{"compound": "Heusler TiFe2Sn", "space_group": "Fm-3m", "method": "DFT (LDA)", "average Fermi velocity [10⁵ m/s]": 1.940}
{"compound": "Li2NbBiO6", "space_group": "R3", "system": "R3 chemical order, 23% hetero-pairs", "method": "DFT-PBE", "remark": "doubtful: it includes the strain energy of another functional's geometry", "enthalpy of formation [eV per atom]": -1.75}